GGA-PBEsol gives intermetallic NbW₄Mo (Cmm2, no. 35) a density of states N(E) averaged over approximately EF ± 0.2 eV of 0.432 states/eV per atom.

HSE gives intermetallic Hf₂PdCu₂(100) (P4/mbm, no. 127) (slab thickness = 3.4 Å) (remark: doubtful) a density of states N(E) averaged over approximately EF ± 0.2 eV of 0.677 states/eV per atom.